DFT results

HSE06 gives a vacancy of Al in zinc-blende AlAs [F-43m] (net spin 3 μB at charge 0 and 2 μB at charge -1) (remark: the spin is unsure; such values missed their lab check) a ΔE_rel at q = 0, initial geometry q = -1 of 0.26 eV, a Huang–Rhys factor on the q = 0 potential energy surface, starting from the q = -1 structure of 21, an effective phonon energy ħΩ in charge state 0, along the 0/-1 configuration coordinate of 11 meV, a ΔE_rel at q = -1, initial geometry q = 0 of 0.30 eV, a Huang–Rhys factor on the q = -1 potential energy surface, starting from the q = 0 structure of 21 and an effective phonon energy ħΩ in charge state -1, along the 0/-1 configuration coordinate of 14 meV.
rev-vdW-DF2 gives solid Cr(C8H12BN)(CO)3 (C8H12BN has SMILES C1=CB2CCCCN2C=C1) (molecular crystal, space group P21/c, 4 formula units per primitive cell) (remark: this method missed its lab check on differences between like compounds; this functional's sublimation energies depend on the pseudopotentials) a static sublimation energy without vibrational contributions of 117.1 kJ mol⁻¹, a heat of sublimation at 298 K of 111.3 kJ mol⁻¹, a rigid-molecule static sublimation energy (in-crystal molecular geometry) of 121.2 kJ mol⁻¹ and a negative of the intramolecular strain energy in the crystal of -4.1 kJ mol⁻¹.
r²SCAN molecular dynamics gives one impact of a neutral 50 eV Ar atom on fluorinated (-111) surface of monoclinic HfO2 with 18.3 fluorine atoms per square nanometer (along the surface normal, aimed 0.1 Å off the outermost atom (F), line of flight 0.08 Å from F located 1.8 Å above the top and 0.69 Å from Hf at the top, substrate at 0 K) (remark: not checked against measurements; one trajectory, not a mean) a kinetic energy of the reflected argon atom of 0.17 eV, a retained energy fraction of reflected Ar of 0.3 %, a kinetic energy of the F ejected from the front of 19.17 eV, an exit angle of the F ejected from the front (from the normal) of 55 degrees, a θ_out of reflected Ar w.r.t. the surface normal of 30 ° and a scattering angle of reflected Ar relative to the incident direction of 150 °.
r2SCAN predicts that an O vacancy near the interface of monoclinic HfO2(001) on amorphous SiO2 (0.8 Å into the monoclinic HfO2 from interface 2, total charge 0, reaction: among the atoms of the O vacancy + H2, a step that forms Hf-H) (remark: one path at one site in one model; the start was held apart, and is no minimum; not checked against measurements) has an initial-state energy relative to the isolated neutral site and gas-phase H2 of -0.43 eV.